## Si$_{2}$Cl$_{6}$* dissociation to SiCl$_{2}$SiCl$_{3}$* + Cl* on the (10$\bar{1}$2) face of Si-terminated NbSi$_{2}$ carrying 6.5 CH$_{3}$ per nm², 1.53 nm² of surface per periodic cell
harmonic transition-state theory on rev-vdW-DF2 results
remark: this method missed its lab check on clean surfaces' barriers; the surface itself rearranges; the layer rearranges into a higher form than its reference, and a lower one may exist; may include a further rebuilding of the surface; any barrier to entering the layer is left out; no saddle, and the path may rise further; may be too fast, as any rise to the separated fragments isn't counted
log10 γ (reaction probability per gas-phase collision with the surface, no blocking by the layer, 300 °C): -16.3

## NH$_{2}$/NH-terminated β-Si$_{3}$N$_{4}$(0001) (6.0 NH$_{2}$ nm⁻², 6.0 NH nm⁻²), band of the symmetric C-H stretch of CH3 bonded to C (one mode per cell) at the reacting site after the step N-H* + Si(nPr)(OMe)3 → N-Si(nPr)(OMe)2* + MeOH, cell covering 1.5 square nanometres
r2SCAN+rVV10 results
remark: the product may have lower forms
mean length of the bonds involved in the stretch: 1.095 Å
Cartesian harmonic force constant k coupling the two atoms along their bond: 29.3 eV/Å²

## 4H-silicon carbide, complex formed by a Mg dopant on a Si site and a N dopant on a C site, 4H polytype, charge +1, spin 1, on the hexagonal site of C and the quasi-cubic site of Si, about Cs symmetry, nucleus: Si with 4 C at 1.87 to 1.90 Å, 1.87 Å from the atom with the most spin, mean of 2 alike
r2SCAN on HSE06 geometries results
∫(ρ↑ − ρ↓) dV over the atom's Voronoi cell: 0.006 electrons

## tungsten [Im$\bar{3}$m, No. 229], Be diffusion via vacancies, replacing tungsten, with a tungsten-site vacancy as its partner
PBEsol on r2SCAN geometries results
remark: the same calculation in r2SCAN missed its lab check on differences between solutes
diffusion activation energy at the equilibrium vacancy concentration: 5.14 eV
diffusion activation energy at constant vacancy concentration: 1.73 eV

## monoclinic zirconia, Pt dopant on a Zr site, charge +2, spin 1, about C1 symmetry, nucleus: O with 1 Pt at 1.93 Å and 2 Zr at 2.12 to 2.20 Å, 2.66 Å from the atom with the most spin
DFT-HSE06 results
remark: a lower, rearranged state exists
p-orbital spin population in the atom's PAW sphere: 0.089 electrons

## rutile titanium dioxide, complex formed by an interstitial H atom and an interstitial H atom, charge 0, spin 1, about C1 symmetry, nucleus: O with 3 Ti at 1.87 to 2.03 Å, 7.12 Å from the atom with the most spin
r2SCAN on HSE06 geometries results
remark: in a test radical the isotropic part was over 25% off the all-electron value
¹⁷O isotropic hyperfine coupling constant: 1.84 MHz
electron–nuclear dipolar coupling constant T for ¹⁷O (A∥ = A$_{iso}$ + 2T): -0.99 MHz

## protolysis transition state (Ta(CH$_{3}$)$_{3}$Cl$_{2}$ + CH$_{3}$C(O)OH → Ta(CH$_{3}$C(O)O)(CH$_{3}$)$_{2}$Cl$_{2}$ + CH$_{4}$, gas phase), via the spin-singlet route
ωB97X-D3(BJ) results
distance between the Ta and C atoms of the bond being broken: 2.38 Å
Ta–C Mayer BO (bond being broken): 0.72
distance between the H and O atoms of the bond being broken: 1.14 Å
H–O Mayer BO (bond being broken): 0.58
length of the forming Ta–O bond: 2.15 Å
Mayer bond order (MBO) of the Ta–O bond being formed: 0.53

## monoclinic HfO2 [P21/c], Nb on Hf's site next to S on O's site, charge -1, spin 1, on the O site with 3 Hf at a mean 2.08 Å, about C1 symmetry, nucleus: Hf with 6 O at 2.03 to 2.26 Å and 1 S at 2.53 Å, 3.48 Å from the atom with the most spin
r2SCAN on HSE06 geometries results
∫(ρ↑ − ρ↓) dV over the atom's Voronoi cell: 0.012 electrons